MACE-MPA-0 (machine-learned potential) run on Os2MgLiO6 in R32 finished: elastic Debye temperature = 398.2 K
RPBE run on AuRb in Pm-3m, Cd-on-Au substitution (Cd(Au)), 1/16 substitution (remark: doubtful: it includes the strain energy of another functional's geometry) finished: substitution energy = 0.41 eV
r2SCAN run on Pd2PtCo3O6 in C2/m (remark: doubtful: it includes the strain energy of another functional's geometry) finished: formation energy = -1.08 eV per atom
PBE run on cubic double perovskite NbYBa2O6, neutral Ba vacancy (V(Ba)), 30 atoms per supercell (remark: doubtful: the moment doesn't fit the electron count, so bands are partly filled on this k-mesh) finished: net spin moment of the cell = 1.555 μB, largest spin moment on one atom = 0.184 μB
WC run on (1 1 1) Cu2O surface in Pn-3m, 12.2-Å-thick slab (remark: doubtful: it includes the strain energy of another functional's geometry) finished: surface energy = 1.20 J/m²
PBE run on Ti3ZrO8 in Cmmm (remark: doubtful: it includes the strain energy of another functional's geometry) finished: formation energy = -3.06 eV per atom
PBEsol run on Na6I5Cl in C2/m finished: formation energy = -1.47 eV per atom
PBE run on AlGaBAs3 in C2221, Hg-on-B substitution (Hg(B)), 1/4 substitution finished: lattice constant a = 5.498 Å, lattice constant b = 16.77 Å, lattice constant c = 5.540 Å, mean distance from the doped site to its 4 nearest neighbours = 2.580 Å, change in volume per atom = 6.481 %
PBEsol run on HfO2, film, in (010) orientation,, thickness ≈ 8 Å, W substituted for the outermost Hf finished: mean distance to the nearest neighbour = 1.953 Å, height between the outermost atoms = 6.215 Å, distance from a replaced site to the nearest atom of the rest of the film = 1.801 Å
PBE run on BiNaSO in I41md (remark: doubtful: the cell and its end members may not have kept one structure) finished: energy of mixing from NaBiS2 and NaBiO2 in the I41/amd structure = 119.3 meV/atom
PBE run on WTiO5 in Pmn21 finished: volume = 13.5 Å³ per atom
PBEsol run on Ca2Si3C in R32 finished: density of states within about 0.4 eV of the Fermi level = 0.304 states/eV per atom
PBEsol run on AlGaN2 in Cm, neutral Ga vacancy (V(Ga)) (site 3 of 3), 36 atoms per supercell finished: net spin moment of the cell = 3.001 μB, largest spin moment on one atom = 0.431 μB
EAM (force field) run on (1 1 0) AlCu2Ni surface in F-43m, 8.1-Å-thick slab finished: surface energy = 1.40 J/m²
AM05 run on Co3Si in P63/mmc, Fe-on-Co substitution (Fe(Co)), 1/18 substitution (remark: doubtful: it includes the strain energy of another functional's geometry) finished: substitution energy = 0.11 eV
HSE06@PBE run on AlInN2 in P3m1 finished: calculated band gap = 1.72 eV [experiment: Al0.5In0.5N (alloy, wurtzite, P63mc): optical gap 2.56 eV (film, sputtered on sapphire, degenerate n-type 10^20-10^21 cm-3, Burstein-Moss shifted)]
HSE06@PBE run on ZnMg3Ge2O8 in P-3m1 finished: calculated band gap = 4.75 eV
PBEsol run on NbS in P-6m2, Ta substituting for Nb, 25% Ta finished: density of states within about 0.4 eV of the Fermi level = 0.579 states/eV per atom
r2SCAN+rVV10 run on MoW2Ta2 in Cm finished: density of states within about 0.2 eV of the Fermi level = 0.516 states/eV per atom
PBE0@PBE run on LiO4I in I41/a, two-dimensional structure, N = 2 layers finished: electron affinity = 5.28 eV
PBEsol run on BSb in F-43m, neutral Sb vacancy, 32-atom cell finished: mean outward shift of the defect site's first shell of neighbours = 0.131 Å, largest shift of a host atom = 0.131 Å
r2SCAN run on HfTi2NbN4 in C2/m finished: lattice constant a = 10.20 Å, lattice constant b = 3.067 Å, lattice constant c = 5.392 Å, β of the conventional cell = 100.3 °
PBE+D3(BJ) run on SnCuO2 in P4mm, sheet, 1 layer finished: mean distance to the nearest neighbour = 2.024 Å, height between the outermost atoms = 1.554 Å, lattice constant a = 3.826 Å
PBE run on (11-20) InAgTe2 surface in R3m, 9.3-Å-thick slab finished: mean distance to the nearest neighbour = 2.768 Å, distance between the film's outermost nuclei = 8.010 Å, shortest distance between two atoms = 2.718 Å